DFT results

Within DFT-r2SCAN, NaScP₂S₆ (Fdd2) is found to have an elastic constant C11 of 15.4 GPa, an elastic constant C12 of 11.1 GPa, an elastic constant C13 of 11.3 GPa, an elastic constant C22 of 26.9 GPa, an elastic constant C23 of 15.0 GPa and an elastic constant C33 of 62.7 GPa.
the silver cadmium indium selenide AgCd₂InSe₄ (I4̄2m) was studied in r2SCAN+rVV10, where its √⟨u²⟩ per Cartesian component for Ag at 0 K equals 0.057 angstrom, its √⟨u²⟩ per Cartesian component for Cd at 0 K equals 0.049 angstrom, its √⟨u²⟩ per Cartesian component for In at 0 K equals 0.044 angstrom and its √⟨u²⟩ per Cartesian component for Se at 0 K equals 0.047 angstrom.